Computed values

[rev-vdW-DF2//r2SCAN+rVV10] hydroxylated hexagonal La2O3(0001) surface with 10.0 OH/nm², reaction O-H* + Ta(NtBu)(NEt2)3 → O-Ta(NtBu)(NEt2)2* + HNEt2 (first ligand exchange), cell cross-section 1.20 nm² parallel to the surface (remark: not checked against measurements; includes a rearrangement after desorption): E_des of the gaseous product = -0.62 eV
[HSE06 on r2SCAN geometries] amorphous In-Ga-Zn oxide (In:Ga:Zn = 1:1:2), Zn atom (bonded to 4 O; 3.29 Å from the defect) at interstitial H (charge -1; as a hydroxyl; nearest metals In at 2.5 Å, In at 2.6 Å, In at 2.8 Å, Zn at 2.8 Å and Ga at 3.0 Å) (remark: such values missed their lab check; a learned potential made the glass; metals trap two of the electrons, and in HSE06 such forms are almost never as stable as charge +1; includes a lasting rearrangement of the glass; the sign means little, as η is near 1): ⁶⁷Zn NMR quadrupolar coupling parameter C_Q = -43.8 MHz
[r2SCAN+rVV10] SiMe3(OEt) adsorbed on TiN(111), with a full layer of O in the places of the next N, intact molecule, surface coverage 1.08 nm^-2 (remark: not checked against measurements; an idealized termination; a bond of the surface opens): E_slab+ads − E_slab − E_ads,free = -1.00 eV
[r2SCAN with HSE06 band edges] zinc-blende GaP (No. 216), sulfur on the phosphorus site, atoms exchanged with reservoirs of the pure elements (remark: not checked against measurements): formation energy with the Fermi level at midgap = 0.00 eV, most stable charge state with the Fermi level at midgap = 1 e
[vdW-DF2] EtSH/Rh(111) (clean surface), intact molecule, surface coverage 1.01 nm^-2 (remark: at best metastable, as a reacted form is lower in r2SCAN+rVV10): shortest adsorbate–surface S–Rh distance = 2.37 Å
[r2SCAN] N3≡Ga• dangling bond near the HfO2/GaN(0001) interface, 0.7 Å deep in GaN, interface 1, Ga-face (0001) GaN/HfO2 (remark: one site in one model; one charge is only metastable; the same calculation in HSE06 failed its lab check on Si and SiC): thermodynamic charge-state transition energy (0/-1) from the valence band top of GaN = 2.68 eV
[HSE06] F-for-O substitution in amorphous In-Zn oxide with 1 In to every 1 Zn, where the removed O had bonds to Zn (1.95 and 2.08 Å) and In (2.07 and 2.14 Å) (remark: a learned potential made the glass; not checked against measurements; one site in one model): energy of the oxygen vacancy filling reaction with half a molecule of F2 (defect charge 0 unfilled and +1 filled, Fermi level at the conduction band minimum, negative if favoured) = -4.40 eV, energy of the oxygen vacancy filling reaction with half a molecule of F2 (defect charge +2 unfilled and +1 filled, Fermi level at the conduction band minimum, negative if favoured) = -4.53 eV
[r2SCAN+rVV10] wurtzite-structure AlN with 8.33% of its cation sites occupied by Sc, (0001) film, +1% biaxial strain, one Al44Sc4N48 SQS: cell volume per cation = 21.58 Å^3, lattice constant ratio (c/a) = 1.560, mean wurtzite internal parameter u = 0.3876, σin-plane, mean (+ tensile, − compressive) = 4.2 GPa
[optB88-vdW//rev-vdW-DF2] N atom transfer from adsorbed HCN to the Si-terminated NiSi2(111) surface, leaving CH* (remark: the same calculation in rev-vdW-DF2 missed its lab check; only an estimate, as no saddle converged): ETS − EIS, with the adsorbed reactant as initial state = 2.09 eV, ETS relative to the gas-phase reactant = 1.23 eV
[DD-PBE0 on HSE06 geometries] c-Si, complex of a substitutional tin impurity and the fluorine interstitial, charge 0, spin 1/2, about Cs symmetry, nucleus: Si with 3 Si at 2.33 Å and 1 Sn at 2.51 Å, 2.51 Å from the atom with the most spin (remark: this charge is never the stable one; probably depends on the cell's size): Voronoi atomic spin population ρ = 0.041 electrons
[LDA] polar orthorhombic (space group No. 29, Pca2_1) Hf0.5Zr0.5O2 containing Nb on 12.5% of cation sites and compensating cation-site vacancies on 3.12% of cation sites, 0 GPa, Zr14Hf13Nb4O64 quasirandom supercell, single configuration, single domain, 1-axis on the long axis, 3-axis on the polarization vector as defined from cubic fluorite (remark: not checked against measurements): piezoelectric modulus e33 = -1.50 C/m², piezoelectric modulus e31 = -1.50 C/m², piezoelectric modulus e32 = -1.52 C/m², piezoelectric modulus e15 = -0.20 C/m², piezoelectric modulus e24 = 0.63 C/m²
[PBEsol] Ir_2 cluster on the clean AlN(10-10) surface, lowest-lying isomer found, unreacted with the support (remark: the same calculation in r2SCAN+rVV10 missed its lab check): Eb/n relative to isolated adatoms (positive = attractive) = 1.00 eV, E_(N−1) + E1 − EN (adsorbed clusters and isolated adatom) = 2.00 eV, formation energy per atom relative to the bulk metal = 2.86 eV, average energy per atom needed to remove all atoms of the cluster from the surface to vacuum as free atoms = 5.52 eV
[r2SCAN molecular dynamics] α-quartz SiO2(0001) with 9.7 geminal silanols per nm², recoil ejection of O from the surface, individual trajectory of oxygen recoiling perpendicularly outward from 1.51 Å below the slab's highest atom, initial kinetic energy 12.93 eV, 2 O–Si bonds to the surface, 0 K, 1.44 nm² cell: force pulling the O atom back toward the surface at 4.45 fs = 6.08 eV/Å, force pulling the O atom back toward the surface at 9.51 fs = 6.33 eV/Å, force pulling the O atom back toward the surface at 15.72 fs = 4.20 eV/Å, force pulling the O atom back toward the surface at 22.21 fs = 2.02 eV/Å, force pulling the O atom back toward the surface at 31.15 fs = 1.92 eV/Å, force pulling the O atom back toward the surface at 43.15 fs = 1.40 eV/Å
[r2SCAN-D4//ωB97X-D3(BJ)] the gas-phase dissociative ionization e⁻ + Ti(SiMe3)Cl3 → Ti(SiMe3)Cl2 + Cl⁺ + 2 e⁻ (remark: not checked against measurements): 0 K thermochemical threshold energy = 17.74 eV
[r2SCAN ΔSCF on r2SCAN+rVV10 geometries] Ru(0001)-p(2×2)-O (θ = 1/4, hcp sites), surface Ru atom (bonded to O and 9 Ru, and to N of the adsorbate; 1.0 Å below the adsorbate-free surface's top heavy atom; one of 2 alike) beside the adsorbed product of the step Hf(NMe2)4 → Hf(NMe2)3* + NMe2*, at a coverage of 0.99/nm² (remark: its lab check passed, but had no case like this; the product may have lower forms): Ru 3d5/2 core-level binding energy (CLBE, Fermi-level reference, aligned to one measured peak) = 280.23 eV, EB(Ru 3d5/2) − EB(substrate Ru 3d5/2) = 0.24 eV, initial-state term of ΔEB(Ru 3d5/2) relative to the substrate line = 0.24 eV, final-state contribution to the Ru 3d5/2 core-level shift relative to the substrate peak = 0.00 eV
[PBE0-D3(BJ)//ωB97X-D3(BJ)] gas-phase dissociative electron attachment e⁻ + Ti(NMe2)2(OH)2 → Ti(NMe2)2(OH) + OH⁻ (remark: not checked against measurements): 0 K thermochemical threshold energy = 3.09 eV